First-principles data

Within DFT (LDA), C22H24O4 [P-1] (remark: doubtful) is found to have a hole eff. mass (directional harmonic avg.) of 7.243 m_e.
Within DFT-PBEsol, cesium palladium telluride (Cs2PdTe2) [Immm] is found to have a hole eff. mass (directional harmonic avg.) of 0.627 m_e.
SnF4 [C2/c] was studied in DFT (LDA) (remark: doubtful), where its hole eff. mass (directional harmonic avg.) equals 2.337 m_e.
Within mBJ, copper niobium vanadium oxide (Cu2NbVO6) [R3] (-4.5% [0001] uniaxial strain, lateral dimensions fixed) (remark: doubtful) is found to have a hole eff. mass (directional harmonic avg.) of 3.522 m_e.
Within DFT-r2SCAN, NaLiMgZrSe4 [P2/m] (uniaxial strain ε = -0.5% along [100]) is found to have a hole eff. mass (directional harmonic avg.) of 0.488 m_e, an E_strain of 0.143 meV/atom and a stress along the uniaxial loading direction (positive for tension) of -0.422 GPa.
Within DFT-r2SCAN, ordered Sn0.25Si0.75O2 [Immm] is found to have a hole eff. mass (directional harmonic avg.) of 1.347 m_e.
Mg4Ge3Se5Te2 [R3m] (-2% biaxial strain in the (0001) plane) was studied in DFT-PBEsol, where its hole eff. mass (directional harmonic avg.) equals 0.461 m_e, its E_strain equals 6.618 meV/atom and its average in-plane stress (σxx + σyy)/2 (tensile > 0) equals -2.395 GPa.
HfZrSiO6 [I4mm] (with the lattice vectors of HfZrTiO6) was studied in r²SCAN+rVV10 (remark: doubtful), where its hole eff. mass (directional harmonic avg.) equals 1.050 m_e.
C4H8N2O3 [P21] (P = 1 GPa) was studied in r²SCAN+D3(BJ), where its hole eff. mass (directional harmonic avg.) equals 2.270 m_e.
Within DFT-r2SCAN, ordered Sn0.25Ge0.125Si0.625 [Amm2] is found to have a hole eff. mass (directional harmonic avg.) of 0.146 m_e.
Pb3MgTeSSe2 [C2/m] was studied in DFT-PBEsol, where its hole eff. mass (directional harmonic avg.) equals 0.456 m_e.
Within AM05, calcium indium oxide (Ca3In2O6) [I4/mmm] is found to have a hole eff. mass (directional harmonic avg.) of 0.904 m_e.